ferroelectric orthorhombic hafnium oxide, lanthanum-for-hafnium substitution paired with a fluorine-for-oxygen substitution (LaHf–FO), charge +1, spin 1/2, on the O site with 3 Hf at a mean 2.10 Å, about C1 symmetry, nucleus: O with 1 O at 2.07 Å and 4 Hf at 2.19 to 2.33 Å, 2.07 Å from the atom with the most spin
functional: HSE
remark: a lower, rearranged state exists; the electron may be partly the host's own
isotropic ¹⁷O HFCC: -72.1 MHz
anisotropic part b of the ¹⁷O hyperfine interaction (A∥ = a_iso + 2b): -66.2 MHz
nuclear quadrupole coupling constant of ¹⁷O: -6.43 MHz
EFG asymmetry parameter η: 0.26
atomic spin population (Voronoi partitioning): 0.402 electrons
net s-electron spin within the atom's projector augmented-wave sphere: 0.011 electrons

4H-silicon carbide (P6_3mc, #186), interstitial carbon paired with carbon on the silicon site (C_i–C_Si), 4H polytype, charge +1, spin 1/2, on the quasi-cubic site of Si, about Cs symmetry, nucleus: C with 1 C at 1.52 Å and 3 Si at 1.88 to 1.98 Å, 1.52 Å from the atom with the most spin, mean of 2 alike
functional: r²SCAN on HSE06 geometries
atomic spin population (Voronoi partitioning): 0.024 electrons

MgO (Fm-3m), Ga on Mg's site next to Sc on Mg's site, in its lowest form at each charge
functional: HSE
remark: the pair may not be bound; not checked against measurements
minimum eigenvalue of the elastic dipole tensor P(q = +2), electron chemical potential at the VBM (positive for a defect that expands the host): 5.4 eV
intermediate principal component of the defect elastic dipole in charge state +2, Fermi energy at the valence-band maximum, positive for a defect that expands the host: 5.7 eV
maximum principal elastic dipole, charge +2, EF − E_VBM = 0 (positive for expansion): 5.9 eV

amorphous oxide of In and Ga in the atomic ratio 3:1, O atom (bonded to 3 In and 1 Ga; 2.66 Å from the defect) at an O vacancy holding one H (charge +1; as H on metal; the missing O was bonded to 2 In and 2 Ga; nearest metals Ga at 1.9 Å, In at 2.3 Å, Ga at 2.4 Å, In at 2.5 Å and Ga at 3.4 Å)
functional: r²SCAN
remark: not checked against measurements; a learned potential made the glass; the structure isn't a minimum in HSE06; includes a lasting rearrangement of the glass; without the cell's charged background, about 0.2 eV higher per unit of positive charge; with the core hole its sign may differ
O 1s binding energy shift in the initial-state approximation, relative to the O mean in the pristine film: 0.10 eV
O 1s binding energy shift without final-state effects, relative to the same atom in the absence of the defect: 0.13 eV

BSG dielectric containing four boron atoms per 15 silicon atoms (represented by Si30B8O72), one He atom, at one cell's bottleneck, in a ring of 8 Si, 2 B and 10 O atoms, centred 1.99 Å from the nearest atom of the undisturbed glass, closest contact He to O 2.23 Å
functional: PBE0-D3(BJ) on r²SCAN+rVV10 geometries
remark: not checked against measurements; the glass is a bond-switching model
gas permeation barrier, taken as the maximum insertion energy along the easiest path through the glass with respect to the free gas: 0.33 eV
Ea for diffusion (highest transition state on the easiest route through the glass vs. the most stable site): 0.38 eV

otherwise bare AlN(11-20) surface, reaction H2O(g) + H* → OH* + H2(g) (exchange with a surface group; the molecule's H atom bonds to the surface group's H atom, and the rest of the molecule stays on the surface) at a surface Al atom, 1.07 nm² supercell
functional: rev-vdW-DF2//r²SCAN+rVV10
remark: not checked against measurements
E(pre-reaction complex) − E(surface) − E(gas-phase reactant): -1.98 eV
reaction energy from separated reactants to separated products: -0.64 eV
pre-desorption reaction energy E_rxn (vs. separated reactants): -0.85 eV
desorption energy of the gas-phase product: 0.21 eV

OH-terminated α-cristobalite SiO2(101) with 4.9 single Si-OH groups per nm², band of the symmetric C-H stretch of CH3 bonded to C (one mode per cell) at the reacting site after the step O-H* + Hf(MeCp)2Me(OMe) → O-Hf(MeCp)Me(OMe)* + MeCpH, cell area 1.6 nm²
functional: GGA-PBEsol
remark: the product may have lower forms
⟨d⟩ of the stretching bonds: 1.104 Å

an adatom of Al on the Se face on free-standing monolayer MoSSe (Janus 2H)
functional: dielectric-dependent range-separated hybrid r²SCAN
remark: a charge is only barely stable
most stable charge state for EF at midgap: 1 e
most positive thermodynamically stable charge: 1 e
lowest stable charge state: -1 e

amorphous indium gallium zinc oxide with an atomic ratio of In:Ga:Zn = 3:2:1, O atom (bonded to 2 In and 1 Ga; 3.47 Å from the defect) at an O vacancy (charge 0; the missing O was bonded to 1 In, 1 Ga and 2 Zn; nearest metals Ga at 1.7 Å, Zn at 2.0 Å, In at 2.4 Å, Zn at 2.5 Å and Ga at 3.2 Å)
functional: HSE06 on r²SCAN geometries
remark: such values missed their lab check; a learned potential made the glass
¹⁷O C_Q: 3.70 MHz

gaseous RhF3
functional: r²SCAN-D4//ωB97X-D3(BJ)
ES − ET: 60.9 kJ/mol

interstitial H in amorphous In-Ga-Zn-O with an In:Ga:Zn atomic ratio of 5:1:6, 162-atom supercell, sample 3, EF at the CBM, referenced to ½H2
functional: DD-PBE0
remark: a learned potential made the glass; the activation energy is too high, to judge by measurements
E_form,min + E_mig (long-range), charge +1: 0.15 eV

CH3CCH adsorbed on the Al/Ru-terminated RuAl(110) surface
functional: rev-vdW-DF2
minimum bond length from adsorbed-species carbon to surface aluminum: 2.10 Å
minimum bond length from adsorbed-species carbon to surface ruthenium: 2.16 Å
C–H bond length in the adsorbate: 1.10 Å
maximum C-C bond length within the adsorbate: 1.52 Å